Computed values

Q: What does GW (G0W0@HSE06) give for tetragonal NaInGeO4 (I-4)?
A: The calculated smallest direct gap is 5.492 eV.

Q: What does TASK give for monoclinic Al3Tl2P3S3 (Pm)?
A: The calculated smallest direct gap is 1.781 eV.

Task: estimate the BLYP result for orthorhombic Ca2SnO4 (Pbam) (under 12 GPa pressure).
Answer: calculated smallest direct gap 3.042 eV
When Ca2SnO4 (Pbam) at ambient pressure is measured, the band gap is 5.05 eV.

Task: estimate the HSE06 result for cubic TaRuCoZn (F-43m) (remark: doubtful).
Answer: calculated smallest direct gap 0.243 eV

Q: What does r2SCAN give for monoclinic ScGaO3 (C2/m) (remark: doubtful)?
A: The calculated smallest direct gap is 3.045 eV.

Q: What does AM05 give for TlKHgTe (F-43m)?
A: The calculated smallest direct gap is 1.238 eV.

Q: What does MN15 give for PbCO2Cl (C2/m) (+2% biaxial strain in the (010) plane)?
A: The calculated smallest direct gap is 6.232 eV.

Q: What does r2SCAN give for Al2BP2As (I-4m2) (-2.4% biaxial strain in the (001) plane, other dimensions held)?
A: The calculated smallest direct gap is 1.048 eV.